DFT results

crystal & system & theory & remark & stable charge with the Fermi level at the VBM of GaN [e] & stable charge with the Fermi level at the CBM of GaN [e] \\
\hline
near-interface O_i at the GaN(0001)/Al$_{2}$O$_{3}$ interface & 3.8 Å deep in amorphous Al$_{2}$O$_{3}$, from the Ga-face GaN(0001) interface (no. 1), bonded to 2 Al and 1 O (charge 0) or to 3 Al (charge -2) & r2SCAN meta-GGA & one site in one model; shallow levels aren't counted & 0.00 & -2 \\
an O vacancy with added H near the interface of Al2SiO5 on GaN(0001) & 0.8 Å into the amorphous Al2SiO5 from interface 1, the Ga face, (0001), of GaN against Al2SiO5 & HSE06 hybrid DFT & one site in one model; shallow levels aren't counted; the passivant doesn't stay bonded at the defect & 3 & 1 \\
vacant N site near the interface of Si$_{3}$N$_{4}$ on both polar faces of GaN & N-face (000$\bar{1}$) GaN/a-Si$_{3}$N$_{4}$ interface 2, site 2.2 Å into the Si$_{3}$N$_{4}$, bonded to 3 Si & HISS & one site in one model; shallow levels aren't counted; a nearby site is lower; a lower state of another sort isn't counted; its rebonding leaves an atom further out short of a bond & 3 & 0.00 \\